At the LDA level, a (100) film of Na3H2I (about 9 Å thick (on the ordered crystal's own axes), with Ag for the outermost Na) shows a conduction band minimum below the vacuum level of 3.9 eV.

At the GGA-PBEsol level, the (10-10) facet of MgCu3Zn2 (P6_3/mmc) (10.8 Å film) shows a calculated bandgap of 0.0 eV.